Calculated properties

Pt2IrRh in No. 22
functional: DFT-r2SCAN
density of states within about 0.4 eV of the Fermi level: 1.313 states/eV per atom
shear modulus (Hill average): 131.8 GPa
Young's modulus (Hill average): 345.3 GPa
energy of mixing from RhPt3 and RhIr3 in the I4/mmm structure: 33.20 meV/atom
Poisson's ratio (Hill average): 0.310
longitudinal speed of sound in a polycrystal: 4.952 km/s

Ni5Si3 in P63/mcm, neutral Si vacancy, 32-atom cell
functional: HISS
remark: doubtful: the average over energy may be far from the value at the Fermi level itself, and can even change the other way
density of states within about 0.4 eV of the Fermi level: 0.238 states/eV per atom

Zn2IrMgO6 in No. 146, neutral missing Ir atom (V_Ir), 40 atoms per supercell
functional: r2SCAN+rVV10+SOC
density of states within about 0.4 eV of the Fermi level: 0.488 states/eV per atom

Sr2Pt3AgAl4 in P-4m2, neutral Al vacancy (site 2 of 3), 30-atom cell
functional: HSE12s
density of states within about 0.4 eV of the Fermi level: 0.430 states/eV per atom

Ge3Sn2Pb3 in No. 42
functional: OFR2
density of states within about 0.4 eV of the Fermi level: 0.189 states/eV per atom

Pd6Sr2Ge3 in No. 157, substitutional Zr impurity at the Sr site (Zr_Sr), sublattice concentration 1/6
functional: DFT-HSE06
density of states within about 0.4 eV of the Fermi level: 0.393 states/eV per atom

Zn4Cu4Au in No. 139, substitutional In impurity at the Zn site (In_Zn), sublattice concentration 1/12
functional: DFT-PBEsol
density of states within about 0.4 eV of the Fermi level: 0.276 states/eV per atom

Y2Ni4CuP3 in P-4m2, neutral Cu vacancy, 40-atom cell
functional: DFT-r2SCAN
density of states within about 0.4 eV of the Fermi level: 0.493 states/eV per atom